Crystal	Space group	System	Theory	Remark	Work function φ [eV]
(110)-oriented NiAu2 surface	I4/mmm	slab thickness = 8.0 Å	hybrid DFT (HSE06)	-	5.10
(100)-oriented SrAu2Zn2 surface	P4/nmm	slab thickness = 6.8 Å	DFT-PBEsol	-	3.66
(0001)-oriented Pt7Au2 surface	P-31m	slab thickness = 13.7 Å	DFT (r2SCAN)	-	5.82
Sc4Ge2O	I4/mmm	(100) surface, 6.2 Å film	r2SCAN+rVV10	-	3.51
(110)-oriented MgLaNiAl surface	Cmc21	slab thickness = 4.0 Å	hybrid DFT (HSE06)	-	3.38
(11-20)-oriented GaB2P2Sb surface	P3m1	slab thickness = 5.4 Å	DFT (r2SCAN)	-	5.14
(100)-oriented LaPtBN surface	P4/nmm	slab thickness = 3.8 Å	r2SCAN+SOC	-	2.82
ZrS2	-	I substituting for S in a sheet, 1 out of 24	vdW-DF3-opt2	doubtful	5.23
TaW3	-	(010) film, about 9 Å thick ({110} on the underlying cubic axes)	SCAN+rVV10	-	4.82
PtNb2S6	C2/m	two-dimensional structure, N = 2 layers	DFT (LDA)	-	5.87
(100)-oriented YPt2Si surface	Pnma	slab thickness = 3.6 Å	v2-sregTM	-	4.15
(100)-oriented V2MoB4 surface	Immm	slab thickness = 6.0 Å	HSE12s	-	4.61
(010)-oriented Pd2Ni3GeSi3 surface	Amm2	slab thickness = 21.5 Å	HSEsol	-	4.90
Cs2KNiF6	Fm-3m	(110) surface, 12.5 Å film	DFT (r2SCAN)	-	5.49
(111)-oriented BaBi3 surface	Pm-3m	slab thickness = 5.8 Å	DFT (r2SCAN)	doubtful	3.18
(110)-oriented FeCoAl2 surface	Fm-3m	slab thickness = 4.0 Å	DFT (r2SCAN)	doubtful	4.49
(11-20)-oriented Ti2Cr2CN3 surface	R-3m	slab thickness = 5.9 Å	DFT-PBEsol	doubtful	4.04
Pd5Au2Sb	I4/mmm	(100) surface, 8.2 Å film	DFT-PBEsol	-	5.04
NiNbO4	C2/m	(001) surface, 12.2 Å film	DFT-PBEsol	doubtful	6.14
BaRhPdSb2	-	(100) film, about 9 Å thick (on the ordered crystal's own axes), with Ir for the outermost Rh	DFT-PBEsol	-	3.87
(11-20)-oriented IrNi2Sb6 surface	P-31m	slab thickness = 9.9 Å	hybrid DFT (HSE06)	-	4.72
Au3Sb2	-	(0001)-cut slab, approx. thickness 8 Å, Cu instead of the outermost Au	DFT (r2SCAN)	-	3.85
CoGe2	-	(100) film, about 7 Å thick, with Pt for the outermost Co	HISS+SOC	-	4.94
(11-20)-oriented Co3AgCu2 surface	P3m1	slab thickness = 6.4 Å	optB88-vdW	-	4.26